| compound | system | theory | remark | result |
|---|---|---|---|---|
| Σ27 (115)[1-10] symmetric tilt grain boundary in rock-salt HfN | - | RPBE | not checked against measurements | work of separation 1.63 J/m² |
| symmetric [1-100] tilt GB on the (22-43) plane in hcp Ti | - | RPBE | not checked against measurements; the boundary is a wide layer | work of separation 3.19 J/m² |
| coincidence interface of RuAl(110) with Al-terminated α-Al2O3(0001) | matched at 8:5 surface cells, rotated by 0°, Al2O3 strained by 2.3% and 0.3% | RPBE | the same calculation in r2SCAN missed its lab check; an idealized interface; a lower structure may exist; the conductor's atoms have changed the termination; the work of separation splits a layer arbitrarily; the interface was relaxed in a higher electronic state; its electronic or magnetic state is unsure | work of separation (each face keeping its interfacial atoms) 1.96 J/m² |
| the Σ11 (7 7 10)/(1 1 14)[1-10] asymmetric tilt grain boundary in bcc W | - | DFT-PBEsol | not checked against measurements | work of separation 5.54 J/m² |
| (203)[010] symmetric tilt GB in C11b-structured MoSi2 | - | DFT-PBEsol | not checked against measurements | work of separation 3.53 J/m² |
| Σ33(714)[11-2] symmetric tilt GB in bcc Mo | - | DFT-r2SCAN | not checked against measurements | work of separation 4.44 J/m² |
| the Σ19 (331)[1-10] symmetric tilt grain boundary in CsCl-type NiAl | - | RPBE | not checked against measurements; a lower structure may exist | work of separation 2.19 J/m² |
| Σ75 (7-51)[11-2] symmetric tilt grain boundary in CsCl-type RhAl | - | DFT-PBEsol | not checked against measurements | work of separation 2.98 J/m² |
| 3.1 O atoms per nm² between two FeB-type TiSi(010) crystals | listed from the bottom up, close-packed rows parallel | DFT-PBEsol | the same calculation in r2SCAN missed its lab check; an idealized interface; the parted faces rebuild; a lower structure may exist | work of separation (at the weakest cut) 3.08 J/m² |
| symmetric [1-210] tilt GB on the (30-34) plane in hcp Ru | - | DFT-r2SCAN | not checked against measurements | work of separation 4.83 J/m² |
| coincidence interface of NiAl(110) with N-terminated wurtzite AlN(000-1) | matched at 8:11 surface cells, rotated by 12.4°, AlN strained by 3.7% and -2.7% | DFT-PBEsol | the same calculation in r2SCAN missed its lab check; an idealized interface; the partner is strained, as a thick film wouldn't be; a lower structure may exist | work of separation (each face keeping its interfacial atoms) 4.19 J/m² |
| the Σ19 (331)[1-10] symmetric tilt grain boundary in fcc Ag | - | DFT-PBEsol | not checked against measurements | work of separation 1.74 J/m² |